First-principles data

At the r²SCAN+rVV10 level, the reaction [C2H3O2]* + Hf(OiPr)4 → OiPr* + [C2H3O2]Hf(OiPr)3 (Hf(OiPr)4 = tetraisopropoxohafnium) at a full inhibitor layer of acetic acid (bound by AcOH + NH2* → C2H3O2* + NH3; 4.3 per nm²), less one molecule per cell, on a-Si3N4 slab terminated by NH2 (4.3 nm⁻²) and NH (4.3 nm⁻²) (in-plane cell area 1.16 nm²) (remark: not checked against measurements; crowded by its periodic images; from a constrained structure, not a true saddle; its edge-sharing tetrahedra may be unusually reactive; one patch of a glass that a learned potential made; the slab has a lower form) shows a barrier height measured from the adsorbed state of 2.00 eV.
At the scalar-relativistic r²SCAN level, a free pair of neutral magnesium and nickel atoms (classical trajectories on the repulsive branch of the lowest potential curve found, Ni impinging on stationary Mg, laboratory impact energy) (remark: not checked against measurements) shows a stopping cross section due to elastic nuclear collisions at 341 eV of 390 eV Å², a stopping cross section due to elastic nuclear collisions at 1024 eV of 696 eV Å², a stopping cross section due to elastic nuclear collisions at 3415 eV of 1100 eV Å² and a stopping cross section due to elastic nuclear collisions at 10245 eV of 1520 eV Å².
According to r²SCAN+rVV10, the reaction HfI4 → HfI3* + I* on clean (100) surface of TiN (in-plane cell area 1.16 nm²) (remark: this method missed its lab check on barriers) has a barrier height measured from the adsorbed state of 1.03 eV and an apparent activation energy relative to the separated reactants of -2.89 eV.
At the r²SCAN+rVV10 level, the reaction P-O + H2O → P-OH + H-O of one molecule with one P-O bond in BPSG with an atomic ratio B:P:Si = 3:2:14 (modeled as Si28B6P4O75) (at one 1.58 Å bond picked for a low product, with the attacked P bonded to 4 O, and the leaving O to 1 P and 1 Si at an angle of 122° to the bond, before the molecule comes) (remark: the glass is a bond-switching model) shows a net Bader charge of the phosphorus atom under attack of 3.74 e and a net Bader charge on the departing O of -1.59 e.